DFT results

AlPt$_3$V$_{12}$ [Pmmm] was studied in r²SCAN, where its mean Bader atomic volume of vanadium equals 11.4 Å³, its mean Bader atomic volume of platinum equals 22.4 Å³ and its mean Bader atomic volume of aluminum equals 14.0 Å³.